{"compound": "Bi2SiN2O2", "space_group": "P-3m1, trigonal", "system": "using the Bi2CN2O2 cell parameters", "method": "evGW0@r2SCAN", "computed direct gap E_g,dir [eV]": 1.620, "median of the optical transition energies [eV]": 5.579}